Simulation summary

Formula	Space group	Functional	Remark	Formation energy [eV per atom]
Ag3In2BiO6	C2/m	DFT-PBEsol	-	-0.97
cubic potassium hexafluorobismuthate(V)	Ia3̄, cubic	PET-MAD-S 1.6+D3(BJ) (machine-learned potential)	-	-2.42
trigonal CdZn₃O₄	P3m1, trigonal	r2SCAN+D3(BJ)	doubtful: it includes the strain energy of another functional's geometry	-1.47
triclinic Cu₂ZnSnSTeSe₂	P1, triclinic	rev-vdW-DF2	-	-0.36
monoclinic Hf₃Ti₃Mo₂N₄	C2, monoclinic	optB88-vdW	doubtful: it includes the strain energy of another functional's geometry	-1.24
orthorhombic Ga₂Al₂AsP₃	Fmm2, orthorhombic	DFT-PBE	-	-0.50
monoclinic RuCoSi₂	P2₁, monoclinic	DFT-PBE	-	-0.58